a mean-field microkinetic model on r2SCAN+rVV10//rev-vdW-DF2 (worse than guessing on published processes) run on CoAl thermal ALD (Co(Me-amd)2/purge/AlI3/purge/H2/purge) on CoAl(110) with mixed Al/Co termination, doses: 10 Pa for 2 s then 100 Pa for 10 s then 100 Pa for 10 s, with 5 s purges, Me-amd: N,N'-dimethylacetamidinate (remark: this model missed its lab check; the model has no sink for the precursor's carbon, so any that stays limits growth; the precursor may be bound too weakly, as this method favours another spin; the slab's lower magnetic state isn't used; self-limited growth, off the film's composition) finished: net Al growth per cycle (400 °C) = 0.24 atoms/nm², net Co growth per cycle (400 °C) = 3.9 atoms/nm²